Simulation summary

crystal & symmetry & case & functional & remark & min. wavelength for anomalous dispersion (negative β_2) in a waveguide [nm] \\
\hline
InGaO2 & Pbca & - & MPB, on r2SCAN with the gap of HSE06 & the shortest wavelength that was tried & 1207 \\
Lu2Ba3O6 & I4/mmm & - & MPB, on r2SCAN with the gap of HSE06 & - & 662 \\
Ba5Hf4S13 & I4/mmm & - & MPB, on r2SCAN+rVV10 with the gap of HSE06 & the shortest wavelength that was tried & 986 \\
TaGaSr2O6 & P4/mcc & - & MPB, on r2SCAN with the gap of HSE06 & - & 598 \\
α-SrSiO3 & C2/c & - & MPB, on r2SCAN with the gap of HSE06 & - & 640 \\
SnTi3Y4O14 & R-3m & gap: own & MPB, on r2SCAN & - & 758 \\
AlTa2O6 & P42/mnm & gap: G0W0 & MPB, on r2SCAN with the gap of VASP's G0W0 from r2SCAN & - & 1339 \\
Ta2Sr3O8 & C2/c & - & MPB, on r2SCAN with the gap of HSE06 & - & 613 \\
NbTlB2O6 & Pna2_1 & - & MPB, on r2SCAN with the gap of HSE06 & - & 713 \\
Sc2Sr3Ge3O12 & Ia-3d & - & MPB, on r2SCAN with the gap of HSE06 & - & 604 \\
Ba2HfS4 & I4/mmm & - & MPB, on r2SCAN+rVV10 with the gap of HSE06 & - & 952 \\
LaNa3O3 & P-31m & - & MPB, on r2SCAN with the gap of HSE06 & - & 811 \\
MgTeO4 & P2/c & - & MPB, on r2SCAN with the gap of HSE06 & - & 638 \\
wolframite-type MgWO4 & P2/c & - & MPB, on r2SCAN+rVV10 with the gap of HSE06 & - & 608 \\
Ta2MgSr3O9 & P-3m1 & - & MPB, on r2SCAN with the gap of HSE06 & - & 604 \\
Ca2ScSbO6 & P21/c & - & MPB, on r2SCAN with the gap of HSE06 & - & 578 \\
Ag2GeTeO6 & R3 & - & MPB, on r2SCAN with the gap of HSE06 & - & 823 \\
SrGeTeO6 & P312 & gap: HSE06 & MPB, on PBEsol with the gap of HSE06 & - & 604 \\
HfTe3O8 & Ia-3 & - & MPB, on r2SCAN with the gap of HSE06 & - & 656 \\
Al2SiTe & I-42d & - & MPB, on r2SCAN+rVV10 with the gap of HSE06 & the shortest wavelength that was tried & 873 \\
CdTl2GeTe4 & I-42m & - & MPB, on r2SCAN+rVV10 with the gap of HSE06 & the shortest wavelength that was tried & 1941 \\
keatite (SiO2) & P43212 & - & MPB, on r2SCAN with the gap of HSE06 & - & 864 \\
CdBa2S3 & Pnma & - & MPB, on r2SCAN+rVV10 with the gap of HSE06 & - & 735 \\
WLaBO6 & P2_1 & - & MPB, on r2SCAN with the gap of HSE06 & - & 598 \\